DFT results

[DFT (r2SCAN)] Si1 Ti1 (Pnma, No. 62), unsupported Ø 0.56 nm nanowire with [010] axial orientation, made, 6 atoms per unit cell, composition Ti3Si3 (remark: magnetic here, unlike the bulk, perhaps spuriously): mean change in bond length on relaxing from the ideal cut = -0.7 %, largest distance between nuclei across the wire = 4.2 Å
[DFT (r2SCAN)] Al1 Ir1 (Pm-3m, No. 221), unsupported Ø 0.96 nm nanowire with [111] axial orientation, made, 28 atoms per unit cell, composition Al14Ir14 (remark: magnetic here, unlike the bulk, perhaps spuriously): mean change in bond length on relaxing from the ideal cut = -1.1 %, largest distance between nuclei across the wire = 8.5 Å